Computed values

Formula, Symmetry, Case, Method, Result
KRb2Tl3I6, "C2/m, No. 12", -, DFT (r2SCAN), Debye temperature from elastic constants 104.2 K
GaPOS3, "P1, No. 1", "neutral gallium vacancy defect, supercell of 36 atoms", DFT-PBEsol, net μ_spin per cell 1 μ_B; largest local spin magnetic moment μ_spin 0.277 μ_B
(100)-oriented MoPd2 surface, "Cmcm, No. 63", slab thickness = 4.1 Å, DFT-PBEsol, surface energy 2.52 J/m^2
Pb2CdI6, P-31m, "sheet, 2 layers", rev-vdW-DF2, electron affinity 4.09 eV